hybrid DFT (HSE06) gives neutral antisite In on the Ti sublattice in TiIr2In (I4/mmm, no. 139) (32-atom cell, from the pure elements) (remark: doubtful: it includes the strain energy of another functional's geometry) a defect formation enthalpy ΔHf of 2.3 eV.
r2SCAN+rVV10 predicts that Cu3Sn (P6_3/mmc, no. 194) has a density of states N(E) averaged over approximately EF ± 0.4 eV of 0.258 states/eV per atom.
PET-MAD-S 1.6 (machine-learned potential) gives In replacing Sc (site 3 of 3) in Sc5Ti3N8 (R-3m, no. 166) (1 in 10) a substitution energy E_sub of 5.6 eV.
N12 gives a neutral S-on-Pb antisite (site 1 of 3) in Pb5SnS6 (C2/m) (36-atom cell, from the pure elements) (remark: doubtful: it includes the strain energy of another functional's geometry) a defect formation enthalpy ΔHf of 1.7 eV.
hybrid DFT (HSE06) predicts that a two-dimensional crystal of CdMn2Br6 (C2/m, no. 12) (1 layer) has a CBM depth below vacuum of 3.2 eV.
DFT (PBEsol) predicts that the neutral Se vacancy (site 3 of 5) in SnGe7Se7Te (Pmm2, no. 25) (32-atom cell, from the pure elements) (remark: doubtful) has a defect formation enthalpy ΔHf of 1.9 eV.
hybrid DFT (HSE06) predicts that a (100)-oriented ThIrSi3 surface (I4mm, no. 107) (4.2 Å film) has a theoretical VBM–CBM gap of 0.0 eV. Experimentally, bulk ThIrSi3 (tI10, I4mm) has a band gap of 0 eV (a metal, no gap).
PET-OMat-S (machine-learned potential) predicts that Fe2Co5Pt (R3m) has a Voigt–Reuss–Hill shear modulus of 55.50 GPa, a Young's modulus (Voigt–Reuss–Hill average) of 151.3 GPa, a second-order elastic constant C11 of 299.8 GPa, a second-order elastic constant C12 of 125.2 GPa, a second-order elastic constant C13 of 121.9 GPa and a second-order elastic constant C33 of 319.8 GPa.
r2SCAN+D3(BJ) gives a neutral Cs vacancy in CsNa2SbSe4 (I-42m) (32-atom cell) (remark: doubtful: the moment doesn't fit the electron count, so bands are partly filled on this k-mesh) a total magnetic moment per cell of 0.789 μB and a largest atomic spin magnetic moment of 0.080 μB.
DFT (PBEsol) predicts that a (100)-oriented SrRuIrGa2 surface (I-4m2, no. 119) (8.5 Å film) has a surface energy γ of 1.5 J m⁻².
hybrid DFT (HSE06) gives a (100)-oriented Ca2Hf3O8 surface (C2/m, no. 12) (10.5 Å film) a theoretical VBM–CBM gap of 4.5 eV.
DFT (LDA) predicts that a two-dimensional crystal of CoCl3 (cobalt(III) chloride) (C2/m, no. 12) (1 layer) (remark: doubtful) has an electron effective mass of 8.30 mₑ.
DFT (LDA) predicts that HfAgZn (I4mm, no. 107) has a density of states N(E) averaged over approximately EF ± 0.2 eV of 0.807 states/eV per atom and a mean Fermi speed of 4.478 10⁵ m/s.
PET-OMat-S (machine-learned potential) gives Ca6AuSb2 (P-62m) a mean atomic volume of 31 Å3/atom.
WC gives Ti2Nb2Mo2CoCu (P-4m2, no. 115) a magnetization M of 0.1 μB/atom.
HSEsol gives a (010)-oriented InAuNiSn surface (C2/m, no. 12) (10.3 Å film) a density of states N(E) averaged over approximately EF ± 0.2 eV of 0.374 states/eV per atom.
DFT (LDA) predicts that Cu9Zn2Ge (P4/mmm, no. 123) has a density of states N(E) averaged over approximately EF ± 0.4 eV of 0.287 states/eV per atom.
DFT (r2SCAN) gives a neutral Cu-on-Zn antisite (site 1 of 3) in Y2Cu3Zn4Al (P-4m2) (40-atom cell) a mean outward displacement of first-shell atoms from the defect site of -0.022 Å and a largest host-atom relaxation distance of 0.028 Å.
hybrid DFT (HSE06) predicts that the neutral Hf vacancy in ordered Hf2In0.5Ga0.5 (P4/mcc, no. 124) (24-atom cell, from the pure elements) (remark: doubtful: it includes the strain energy of another functional's geometry) has a defect formation enthalpy ΔHf of 2.9 eV.
DFT (PBEsol) gives a (110)-oriented ScZrRu2 surface (Fm-3m, no. 225) (4.5 Å film) a surface energy γ of 2.2 J m⁻².
r2SCAN+SOC gives a (11-20)-oriented BaAgBi surface (P-6m2, no. 187) (9.7 Å film) a CBM depth below vacuum of 2.9 eV.
DFT (PBEsol) predicts that Nb substituting for Ta in Ta2W3C5 (P-6m2) (12.5% Nb) has a density of states N(E) averaged over approximately EF ± 0.4 eV of 0.415 states/eV per atom.
r2SCAN+SOC gives TiIrCoSi (F-43m) (remark: not the ground state) a theoretical VBM–CBM gap of 0.3 eV.
HISS+SOC predicts that a (001)-oriented PdAgF4 surface (P2_1/c, no. 14) (5.6 Å film) has an electron work function of 8.2 eV.
DFT (r2SCAN) gives neutral antisite Ir on the Ge sublattice (site 1 of 2) in SrLaIr4Ge4 (P4/mmm, no. 123) (30-atom cell) a density of states N(E) averaged over approximately EF ± 0.4 eV of 0.365 states/eV per atom.
optPBE-vdW gives the neutral Ag vacancy in Ag4SnSe5 (I4/m, no. 87) (40-atom cell) a density of states N(E) averaged over approximately EF ± 0.4 eV of 0.465 states/eV per atom.
PET-MAD-S 1.6 (machine-learned potential) gives a (010)-oriented Pd4Au3 surface (Immm, no. 71) (9.9 Å film) a surface energy γ of 1.5 J m⁻².
r2SCAN+SOC predicts that Sc6Ru4Ir (Imm2, no. 44) has a density of states N(E) averaged over approximately EF ± 0.4 eV of 0.591 states/eV per atom and an alloy formation enthalpy from the Immm parent compounds Sc6Ir5 and Sc6Ru5 of 1.874 meV per atom.
DFT (r2SCAN) predicts that the neutral Si vacancy (next to 1 Ge, 3 Hf, 4 Si and 2 Ti) in Hf2Ti2GeSi7 (C2, no. 5) (24-atom cell) has a density of states N(E) averaged over approximately EF ± 0.4 eV of 0.431 states/eV per atom.
SOGGA11 predicts that Ag substituting for Au (next to 12 Au) in RhAu7 (Fm-3m) (1 in 28) (remark: doubtful: it includes the strain energy of another functional's geometry) has a substitution energy E_sub of -0.2 eV.
hybrid DFT (HSE06) predicts that Ge replacing Al in CaAl2B2O7 (R32, no. 155) (1 in 8) has a lattice constant a of 4.816 Å, a unit cell dimension c of 23.92 Å, a mean dopant–neighbour distance over the 4 closest atoms of 1.907 Å and a volume change per atom of 1.648 %.
HISS gives a (010)-oriented AgTl2CrCl6 surface (C2/m, no. 12) (6.9 Å film) a theoretical VBM–CBM gap of 3.5 eV.